alpha-quartz GeO2 (P3121, No. 152), O monovacancy adjacent to an O monovacancy (VO–VO), q = -1, S = 1/2, approximately C2 symmetry
functional: PBEsol on HSE06 geometries
total net spin on germanium atoms: 0.60 electrons
total net spin on oxygen atoms: 0.40 electrons

α-quartz SiO2 (P3221, No. 154), Ge on the Si site adjacent to N on the O site (GeSi–NO), q = 0, S = 1/2, approximately C1 symmetry
functional: DD-PBE0 on HSE06 geometries
total net spin on germanium atoms: 0.00 electrons
total net spin on nitrogen atoms: 0.92 electrons
total net spin on oxygen atoms: 0.07 electrons
total net spin on silicon atoms: 0.01 electrons

zinc-blende SiGe (F-43m), vacancy of Si, an ordered alloy, charge +1, spin 1/2, about C3v symmetry
functional: hybrid DFT (HSE06)
remark: sensitive to the k-mesh
total net spin on germanium atoms: 0.72 electrons
total net spin on silicon atoms: 0.28 electrons

Si, substitutional Ge atom adjacent to a substitutional Zn atom (GeSi–ZnSi), spin-1/2 center with charge -1, near-Cs symmetry
functional: hybrid DFT (HSE06)
remark: sensitive to the k-mesh
total net spin on germanium atoms: 0.32 electrons
total net spin on silicon atoms: 0.56 electrons
total net spin on zinc atoms: 0.12 electrons